DFT results

V$_{6}$N$_{2}$O (No. 162) / WC / density of states within about 0.2 eV of the Fermi energy 0.734 states/eV per atom
CaZnAgIn (No. 216), on the lattice of CaAuAgIn / PBEsol / density of states within about 0.2 eV of the Fermi energy 0.337 states/eV per atom / avg. Fermi velocity v$_{F}$ 8.840 10⁵ m/s